Hf$_{3}$ZrNi$_{4}$Ga$_{2}$Sb$_{2}$ (C2), +1.2% uniaxial strain parallel to [001] | SevenNet-0 (machine-learned potential) | energy relative to the unstrained cell 1.059 meV/atom | uniaxial stress, positive in tension 1.503 GPa